Computed values

LDA gives Hf2Zr2NbS10 (P-3m1) a near-Fermi-level density of states (DOS, window half-width ≈ 0.4 eV) of 0.198 states/eV per atom. TM predicts that LiNbO3-type MgTiO3 (R3c) has a theoretical largest energy gap near the Fermi level of 3.660 eV and a theoretical E$_{LUMO}$ − E$_{HOMO}$ of 3.660 eV. In the lab, MgTiO3 (R-3) shows a band gap of 3.7 eV (298 K). PBEsol predicts that TaRuSi (Pnma, No. 62) has a near-Fermi-level density of states (DOS, window half-width ≈ 0.4 eV) of 0.602 states/eV per atom. HISS predicts that the (010) surface plane of Sr$_2$AgGa (Amm2, No. 38) (film thickness 9.1 Å) (remark: doubtful) has a near-Fermi-level density of states (DOS, window half-width ≈ 0.2 eV) of 0.557 states/eV per atom. HSE06 predicts that a Cr$_{\mathrm{Si}}$ center in wadsleyite (Mg$_2$SiO$_4$) (1-in-4 replacement) has a theoretical largest energy gap near the Fermi level of 3.856 eV, a theoretical E$_{LUMO}$ − E$_{HOMO}$ of 3.856 eV and a M$_{tot}$ per cell of 2 μB. Measurements on undoped Mg2SiO4 (forsterite, Pnma) find a band gap of 7.8 eV. HSE06 gives the (100) surface plane of SrIrBN (P4/nmm, No. 129) (film thickness 5.6 Å) a near-Fermi-level density of states (DOS, window half-width ≈ 0.2 eV) of 0.252 states/eV per atom. PBEsol predicts that a neutral O vacancy (site 2 of 2) in AgSbO3 (C2/m) (30-atom cell, from the pure elements) has an E$_f$ of 2.89 eV. DD-r²SCANH predicts that a neutral V$_{\mathrm{Ga}}$ center (site 2 of 6) in Ga$_8$N$_7$P (Cm, No. 8) (32-site supercell) has a theoretical E$_{LUMO}$ − E$_{HOMO}$ of 0.000 eV, a M$_{tot}$ per cell of 1 μB and a maximum local spin moment of 0.213 μB. r²SCAN predicts that chalcostibite CuSbS$_2$ has a theoretical largest energy gap near the Fermi level of 0.955 eV and a theoretical E$_{LUMO}$ − E$_{HOMO}$ of 0.955 eV. As measured, it has a band gap of 1.5 eV (direct, p-type). HSE12s gives the (101) surface plane of LaNbO$_4$ (I4$_1$/a, No. 88) (film thickness 9.7 Å) an electron affinity (EA) of 0.94 eV. HSE03 gives the (101) surface plane of AgIn$_8$ (I4/mmm, No. 139) (film thickness 8.2 Å) a theoretical energy gap of 0.00 eV. PET-OMat-S (machine-learned potential) predicts that an As$_{\mathrm{Te}}$ center (site 2 of 2) in Ba$_4$SeTe$_3$ (Pmmm, No. 47) (1-in-12 replacement) has a ΔE$_{sub}$ of 1.90 eV. r²SCAN predicts that a neutral Fe vacancy in FeCo5Ga2 (I4/mmm) (32-atom cell) has an average outward breathing displacement of the defect's nearest neighbours of -0.024 Å and a maximum change in position of a host atom of 0.070 Å. r²SCAN+D3(BJ) gives a neutral V$_{\mathrm{Na}}$ center (next to 2 Cl and 4 H) in Na$_5$HCl$_4$ (I4/mmm, No. 139) (30-atom supercell, referenced to the pure elements) an E$_f$ of 3.35 eV. PBEsol+SOC gives a Ni$_{\mathrm{Sc}}$ center (site 1 of 2) in Y$_3$ScO$_6$ (R$\bar{3}$, No. 148) (1-in-4 replacement) a M$_{tot}$ per cell of 1.004 μB, a maximum local spin moment of 0.748 μB and a maximum absolute site-resolved orbital moment m$_{orb}$ of 0.051 μB. WC predicts that a Se$_{\mathrm{Te}}$ center (next to 4 Zn) in MgCdZn$_2$Te$_4$ (P3m1, No. 156) (1-in-16 replacement) (remark: doubtful: it includes the strain energy of another functional's geometry) has a ΔE$_{sub}$ of -0.38 eV. rev-vdW-DF2 gives a neutral V$_{\mathrm{Te}}$ center (6-fold site) in Ba$_2$Bi$_2$O$_2$Te$_3$ (C2/m, No. 12) (27-atom supercell, referenced to the pure elements) (remark: doubtful: it includes the strain energy of another functional's geometry) an E$_f$ of 2.04 eV. HSE06 predicts that a neutral Rh$_{\mathrm{Sc}}$ center (site 1 of 2) in Sc$_2$Rh$_4$ZnGa (P4/mmm, No. 123) (32-site supercell) has a near-Fermi-level density of states (DOS, window half-width ≈ 0.4 eV) of 0.261 states/eV per atom. PBEsol gives SnPb$_4$Si (Cm, No. 8) a volume of 35.7 Å³ per atom. r²SCAN gives the (11-20) surface of Ti2PdN (R-3m) (5.9 Å film) a work function Φ of 3.44 eV. TASK predicts that the (110) surface plane of Zr$_2$InAl (P4/mmm, No. 123) (film thickness 6.5 Å) has a near-Fermi-level density of states (DOS, window half-width ≈ 0.2 eV) of 0.741 states/eV per atom. r²SCAN predicts that InGaAlN$_3$ (P3m1, No. 156) has a cell length a of 3.263 Å and a lattice parameter c of 8.082 Å. MACE-MPA-0 (machine-learned potential) gives Mn$_4$FeNi$_5$ (C2/m, No. 12) a softest optical mode frequency at q = 0 (negative if unstable) of 76.99 1/cm. HSE06 gives a Pd$_{\mathrm{Sn}}$ center in stannite Cu$_2$CdSnS$_4$ (1-in-4 replacement) (remark: doubtful: a missing or small moment may come from starting with too little spin, or none) a theoretical largest energy gap near the Fermi level of 0.547 eV and a theoretical E$_{LUMO}$ − E$_{HOMO}$ of 0.000 eV. As measured, undoped Cu2CdSnS4 (I-42m) has a band gap of 1.37 eV.